DFT results

AgS2 [C2/m] by r2SCAN+rVV10 -> average Bader volume of Ag 16.7 Å3, average Bader volume of S 23.0 Å3
monoclinic PtGaS [P21, No. 4] by r2SCAN shifted to the HSE06 gap -> static refractive index n(0) 4.57, electronic part of the relative permittivity (ε_el) 20.9, optical constant n at 589 nm 3.91, zero-frequency electronic birefringence Δn(0) 0.454, optical anisotropy Δn (589 nm) 1.032, threshold energy for direct absorption of 1 per micrometer 0.72 eV
ZnMn3O7·3H2O [R-3] by r2SCAN+U+rVV10 -> electron mass m* in the basal (ab) plane 2.2 m_e, effective electron mass in the c direction 13 m_e
CsRuAgH6 [Cm] by r2SCAN meta-GGA -> hole mass along the a-axis 1.5 m_e, hole mass along the b-axis 1.6 m_e
orthorhombic KEuHgSe3 [Cmcm, No. 63] by HSE06 hybrid DFT -> theoretical minimum direct band gap 0.59 eV
monoclinic Rb4Tc6S13 [C2/c, No. 15] by r2SCAN shifted to the HSE06 gap -> static refractive index n(0) 2.79, electronic part of the relative permittivity (ε_el) 7.76, optical constant n at 589 nm 3.52, zero-frequency electronic birefringence Δn(0) 0.143, optical anisotropy Δn (589 nm) 0.379, threshold energy for direct absorption of 1 per micrometer 1.89 eV
tetragonal SrCaMg [P4/nmm, No. 129] by r2SCAN meta-GGA -> zz component of the Sr electric-field-gradient tensor in its principal axis system 0.92 ×10²¹ V/m², Sr-site field-gradient asymmetry parameter 0.00, magnitude of C_Q(Sr) 6.79 MHz, highest Sr NQR frequency 1.13 MHz, zz component of the Ca electric-field-gradient tensor in its principal axis system -0.06 ×10²¹ V/m², Ca-site field-gradient asymmetry parameter 0.00
tetragonal Sr2CaAu4Sn3 [P-4m2, No. 115] by r2SCAN meta-GGA -> interband ε_2 at 0.5 eV 48, interband ε_2 at 0.75 eV 32, interband ε_2 at 1 eV 22, interband ε_2 at 1.25 eV 19, interband ε_2 at 1.5 eV 14, interband ε_2 at 2 eV 19